First-principles data

R3m InGaZnO<sub>4</sub> with 11.1% of the Ga atoms replaced by Se (1.4×10²¹ cm⁻³), crystal with Ga and Zn in separate layers, periodic array of neutral dopants, at the undoped r2SCAN lattice, site symmetry m, no spin-orbit coupling
functional: r2SCAN meta-GGA
remark: not checked against measurements; another form is close in energy, and other methods may prefer it
theoretical mean energy of the minority-spin Se p level in the gap above the valence band edge: 2.04 eV
theoretical lower edge of the minority-spin Se p in-gap level relative to the valence band maximum: 1.98 eV
theoretical top of the spin-minority Se p states within the gap relative to the valence band maximum: 2.07 eV
minority-spin in-gap Se p level occupation: 0.0 %
on-site Se contribution to the minority-channel Se p state in the forbidden gap: 50 %